{"compound": "InGaP2", "space_group": "P3m1", "system": "at 6 GPa", "method": "DFT-PBE", "lattice constant a [Å]": 3.933, "lattice constant c [Å]": 6.528, "density [g/cm³]": 4.682, "mean distance to the nearest neighbour [Å]": 2.377}
{"compound": "rhombohedral Ge2BiSbS5", "space_group": "R3m", "system": "uniaxial [1-100] strain of +1.5%", "method": "rev-vdW-DF2", "lattice constant a [Å]": 3.905, "lattice constant c [Å]": 48.70, "density [g/cm³]": 4.980, "mean distance to the nearest neighbour [Å]": 2.640, "shortest distance from Bi to its first shell of neighbours [Å]": 2.702, "longest distance from Bi to its first shell of neighbours [Å]": 3.006}